In<sub>3</sub>Ga<sub>3</sub>Sb<sub>2</sub>P<sub>4</sub> (Cm, #8), +0.8% biaxial strain parallel to (001); r²SCAN (remark: without LO-TO splitting); top optical phonon: 340 cm-1
intermetallic NbPt<sub>2</sub> (Immm, #71), under uniaxial strain of +3% in the [010] direction, other dimensions fixed; HSE (remark: without LO-TO splitting); top optical phonon: 180 cm-1